Simulation summary

ScCr$_6$Ge$_6$ (space group P6/mmm), (10-11) slab, film 11.5 angstroms in thickness; GGA-PBEsol (remark: doubtful: the cells may be in different spin or electronic states, so their differences needn't come from the stated change); density of states N(E) averaged over approximately E$_F$ ± 0.2 eV 0.808 states/eV per atom
TiNb$_2$Si$_5$Ge (space group C2); r²SCAN+SOC; mean atomic volume 15 Å³ per atom
In2AlSb3 (space group P1), Se substituting for Sb (next to 3 Al, 1 In and 2 Sb), 1 in 18; HSE06 hybrid DFT (remark: doubtful: it includes the strain energy of another functional's geometry); substitution energy -0.5 eV
Sc$_2$NbSi$_2$ (space group P4/mbm), (100) slab, film 13.7 angstroms in thickness; SevenNet-l3i5 (machine-learned potential); surface energy γ 2.0 J m-2
HfRu$_2$FeC (space group P4/mmm), neutral N$_{\mathrm{i}}$ center, calculated in a cell of 30 atoms; GGA-PBEsol; density of states N(E) averaged over approximately E$_F$ ± 0.4 eV 0.542 states/eV per atom
Pd$_8$Al$_2$Sb (space group C2/m); r²SCAN+SOC (remark: doubtful: it includes the strain energy of another functional's geometry); formation energy from the elements -0.6 eV per atom
Ca$_4$AlSn$_3$ (space group C2/c), Sc$_{\mathrm{Ca}}$ center, sublattice concentration 1/16; DFT-LDA (remark: doubtful: it includes the strain energy of another functional's geometry); substitution energy 0.5 eV
Cs$_2$ThCl$_6$ (space group Fm-3m), (111) slab, film 6.2 angstroms in thickness; TASK; calculated bandgap energy 6.0 eV
La$_3$MnGaS$_7$ (space group P6$_3$), P$_{\mathrm{S}}$ center (site 1 of 3), sublattice concentration 1/14; BEEF-vdW (remark: not the ground state); cell spin magnetic moment 9.003 μB; maximum local spin moment 4.033 μB
AgSnCrSe$_3$ (space group Cmcm), (010) slab, film 14.4 angstroms in thickness; vdW-DF2 (remark: doubtful: it includes the strain energy of another functional's geometry); surface energy γ 0.2 J m-2
perovskite CaNbO$_3$, (100) slab, film 8.5 angstroms in thickness; HSE06 hybrid DFT (remark: doubtful: it includes the strain energy of another functional's geometry); surface energy γ 1.3 J m-2
VIrGa (space group P-62m), (10-10) slab, film 6.2 angstroms in thickness; HSE06 hybrid DFT; spin polarization near the Fermi level 2.21 %; maximum local spin moment 2.140 μB
rhombohedral Pb4SSeTe2 (space group R-3m), arsenic replacing selenium, site fraction 1/4; HSE06 hybrid DFT (remark: doubtful); substitution energy 1.8 eV
AgHg$_2$InS$_4$ (space group Cm), (010) slab, film 4.1 angstroms in thickness; r²SCAN+D3(BJ)+SOC (remark: doubtful: it includes the strain energy of another functional's geometry); surface energy γ 0.4 J m-2
Au$_7$AgIn$_2$Sn$_2$ (space group C2/m); MS-PBEl; density of states N(E) averaged over approximately E$_F$ ± 0.4 eV 0.343 states/eV per atom
SrHfO3 (space group Pnma), Bi substituting for Hf, 1 in 8; DFT-LDA (remark: doubtful); cell spin magnetic moment 0.000 μB; maximum local spin moment 0.000 μB